Calculated properties

According to HSE06 hybrid DFT, self-trapped holes (peroxide, charge state +2) in amorphous Ga-Zn-O (Ga:Zn = 1:1) (on atoms within a few Å of an O site at the top of the valence band, originally bonded to Zn at 1.86 Å, Ga at 1.97 Å, Zn at 2.01 Å, Zn at 2.01 Å) (remark: a learned potential made the glass; not checked against measurements, and a related check on crystals missed; one site in one model) has a transition level below conduction band (+2/0) of 1.79 eV and a transition level above valence band (+2/0) of 0.76 eV. According to ωB97X-D3(BJ), gaseous Se(SiH3)Cl⁺ (doublet, cation of: chloro(silyl)selenium) has a Se-Si distance of 2.396 Å, a Se-Cl distance of 2.075 Å and a Cl-Se-Si angle of 97 degrees. At the transition-state theory on rev-vdW-DF2//r2SCAN+rVV10 level, the reaction O-H* + Ru(tmm)(CO)3 → O-Ru(CO)3(tmm·H)* (Ru(tmm)(CO)3 = tricarbonyl(trimethylenemethane)ruthenium) on a-Al2O3 slab with 7.2 surface OH per nm² (1.11 nm² cell, gas at 10 Pa) (remark: this method missed its lab check on sticking probabilities; a lower path may exist; one patch of a glass that a learned potential made; the product can fall back, so it assumes a further step that takes 1 s; the slab has a lower form; with estimated vibrations) shows a log10 of the net rate per site in s⁻¹, ignoring competing reactions (150 °C) of -11.9, a log10 of the net rate per site in s⁻¹, ignoring competing reactions (250 °C) of -12.3, a log10 of the net rate per site in s⁻¹, ignoring competing reactions (350 °C) of -12.6 and a log10 of the net rate per site in s⁻¹, ignoring competing reactions (450 °C) of -12.8. According to r2SCAN meta-GGA, Cr on In's site in bixbyite In2O3 (Ia-3) (in its lowest form at each charge) (remark: not checked against measurements) has a transition level above valence band (+2/+1) of 0.36 eV, a pressure coefficient of the transition level's height above the valence band (+2/+1) of -19 meV/GPa and a pressure coefficient of the transition level's depth below the conduction band (+2/+1) of 53 meV/GPa. According to HISS, an O₂Si-back-bonded Si dangling bond near the SiO2/Si(110) interface (1.4 Å into the amorphous SiO2 from interface 1, total charge 0, reaction: Si• + H2 → Si-H + H) (remark: one path at one site in one model; the released atom ends up bonded, not free; the same calculation in HSE06 missed its lab check) has a forward barrier of 0.81 eV, a reverse barrier of 0.74 eV and a reaction energy (final less initial state) of 0.07 eV. At the rev-vdW-DF2 level, adsorbed Al(CH3) on the (111) surface of nickel (0.85 nm² cell) (remark: not checked against measurements) shows a mean formation energy per adsorbate (9.4 per nm², against Al(s), CH4(g) and H2(g)) of -0.76 eV and a mean formation energy per adsorbate (10.6 per nm², against Al(s), CH4(g) and H2(g)) of -0.58 eV. According to ωB97M-V//ωB97X-D3(BJ), the gas-phase dissociation GaMe2(NH2)⁻ → GaMe(NH2) + CH3⁻ (remark: not checked against measurements; the ion is at best metastable) has a dissociation energy at 0 K of 2.89 eV. At the HSE06 hybrid DFT level, the N–vacancy complex (N_P–v_P) in zinc-blende GaP (F-43m, #216) (in its lowest form at each charge) (remark: a charge isn't stable at this strain; not checked against measurements) shows a transition level above the valence band top at -2% biaxial strain in the (001) plane in the most favourable orientation (+3/+1) of -0.056 eV. At the rev-vdW-DF2 level, the reaction CH3N(CH2)CHO* → CH3NCHO* + CH2* on Cu(111) (remark: not checked against measurements) shows a reaction energy (each species adsorbed separately) of 0.39 eV. According to HISS, Os on the Si site (Os_Si) in beta-Si3N4 (net spin 1 μB at charge -1 and 0 μB at charge -2, in a metastable form at charge -2) (remark: one charge is never the lowest (negative U); a lower electronic state was found; such values missed their lab check) has an emission width at 0 K (hole capture at charge -2) of 0.51 eV. At the transition-state theory on r2SCAN+rVV10 level, Hf(NO3)4 adsorbed on amorphous WO3 surface bearing 4.1 OH groups per square nanometer, a model of the native oxide on W metal (1.46 nm² cell, gas at 10 Pa) (remark: not checked against measurements; one patch of a glass that a learned potential made) shows a log10 of the equilibrium fractional coverage by the intact molecule, ignoring reactions (250 °C) of -2.3. According to transition-state theory on r2SCAN+rVV10, the reaction MoO2Cl2 → MoOCl2* + O* at a full inhibitor layer of acetylacetone (enol) (bound by Hacac → C5H7O2* + ½ H2; 2.7 per nm²) on bare (0001) face of cobalt (1.47 nm² cell, gas at 10 Pa) (remark: not checked against measurements; from a constrained structure, not a true saddle; the adsorbed precursor is ionized, so this holds only at about one per cell; the inhibitors move aside, over an unknown barrier; the product can fall back, so it assumes a further step that takes 1 s; the top may be a constrained point on the way into the layer; with estimated vibrations) has a log10 of the net rate per site in s⁻¹, ignoring competing reactions (250 °C) of -2.1, a log10 of the net rate per site in s⁻¹, ignoring competing reactions (400 °C) of -4.6 and a log10 of the net rate per site in s⁻¹, ignoring competing reactions (550 °C) of -6.2.